Ta at the (10-13)[1-210] symmetric tilt grain boundary in hcp Ru, most stable site, one solute atom per 0.67 nm² / r²SCAN / nearest Ru neighbor distance of the Ta solute: 2.73 Å / Q_Bader(Ta solute): 1.41 e / tantalum solute atomic volume from Voronoi analysis: 15.2 Å^3